With r²SCAN, we obtain for hexagonal Ni2MnTe3 in P63/mmc a maximum local moment m_max of 4.22 μB, a spontaneous magnetization of 0.00 T, an abs(P(EF)) of 0.00 % and an energy of the lowest non-ferromagnetic order relative to the ferromagnetic state of -44 meV per magnetic atom.
Calculations on cubic Y3ScO in Pm-3m with r²SCAN yield a maximum local moment m_max of 0.84 μB, a spontaneous magnetization of 0.00 T, an abs(P(EF)) of 0.00 % and an energy of the lowest non-ferromagnetic order relative to the ferromagnetic state of -62 meV per magnetic atom.
With r²SCAN, we obtain for trigonal Fe5Ni in P-3m1 a maximum local moment m_max of 2.96 μB, a spontaneous magnetization of 2.44 T, an abs(P(EF)) of 34 % and an energy of the lowest non-ferromagnetic order relative to the ferromagnetic state of 210 meV per magnetic atom.
Calculations on rhombohedral Np2Ru3Si in R-3m with r²SCAN yield a maximum local moment m_max of 3.35 μB, a spontaneous magnetization of 0.71 T, an abs(P(EF)) of 52 % and an energy of the lowest non-ferromagnetic order relative to the ferromagnetic state of 88 meV per magnetic atom.
Calculations on rhombohedral Y8CN3 in R-3m with r²SCAN yield a maximum local moment m_max of 0.16 μB, a spontaneous magnetization of 0.00 T, an abs(P(EF)) of 0.00 % and an energy of the lowest non-ferromagnetic order relative to the ferromagnetic state of -8 meV per magnetic atom.
With r²SCAN, we obtain for tetragonal Pm2YSi2 in P4/mbm (remark: 4f moments left out; the magnetic order is undecided) a maximum local moment m_max of 0.11 μB, a spontaneous magnetization of 0.06 T, an abs(P(EF)) of 9 % and an energy of the lowest non-ferromagnetic order relative to the ferromagnetic state of 3 meV per magnetic atom.
Calculations on tetragonal Ti5Te4 in I4/m with r²SCAN yield a maximum local moment m_max of 1.19 μB, a spontaneous magnetization of 0.00 T, an abs(P(EF)) of 0.00 % and an energy of the lowest non-ferromagnetic order relative to the ferromagnetic state of -52 meV per magnetic atom.
Calculations on Sc5GaTe4 in R-3m with r2SCAN+rVV10 (remark: the magnetic order is undecided) yield a maximum local moment m_max of 0.11 μB, a spontaneous magnetization of 0.02 T, an abs(P(EF)) of 3 % and an energy of the lowest non-ferromagnetic order relative to the ferromagnetic state of 3 meV per magnetic atom.
Calculations on Y5Pu3Se8 in R-3m with r²SCAN (remark: the magnetic order is undecided) yield a maximum local moment m_max of 5.21 μB, a spontaneous magnetization of 0.52 T, an abs(P(EF)) of 42 % and an energy of the lowest non-ferromagnetic order relative to the ferromagnetic state of 0.0 meV per magnetic atom.
With r²SCAN, we obtain for KBa3N in P63/mmc a maximum local moment m_max of 0.06 μB, a spontaneous magnetization of 0.00 T and an abs(P(EF)) of 0.00 %.
With r²SCAN, we obtain for monoclinic Y6C3Se2 in C2/m (remark: the magnetic order is undecided) a maximum local moment m_max of 0.02 μB, a spontaneous magnetization of 0.05 T and an abs(P(EF)) of 18 %.
Calculations on Gd2Mo3O12 in P-421m with r²SCAN (remark: the magnetic order is undecided) yield a maximum local moment m_max of 6.86 μB, a spontaneous magnetization of 0.00 T and an energy of the lowest non-ferromagnetic order relative to the ferromagnetic state of 0.0 meV per magnetic atom.